Computed values

crystal, symmetry, system, functional, remark, result
BaPdP, P2₁3, -, OFR2, -, mean density of states in a window of roughly ±0.4 eV centred on EF 0.434 states/eV per atom
rhombohedral perovskite LaNiO₃, -, "O-site Br (Br_O), on 1 of 24 sublattice sites", HSE06, "doubtful: the cells may differ in a second way, such as a distortion that only some of them made, so their differences needn't come from the stated change", mean density of states in a window of roughly ±0.4 eV centred on EF 0.050 states/eV per atom; maximum site-projected spin moment 1.525 μ_B